Simulation summary

We ran r2SCAN+rVV10 on the Nb₃Ge(111) [Pm3̄n]/CuAl₂(110) [I4/mcm] interface and found that its work of separation is 3.50 J/m², its shortest distance across the interface is 2.53 Å and its Φ(Nb₃Ge) − Φ(CuAl₂) is -0.834 eV.